First-principles data

RbK2H2F (I4/mmm), +1.5% biaxial strain in the (001) plane | LAK | atomic volume 22 Å3/atom
BiTi2SbAs2 (Cm) | HSE06 | atomic volume 19 Å3/atom